Ti2AlC (0001)/BaHCl (001) Schottky contact
functional: r²SCAN+rVV10 with HSE06 band edges
remark: this method failed a lab check: a barrier's change between two metals on one substrate
φ_Bn: 0.57 eV
φ_Bp: 3.87 eV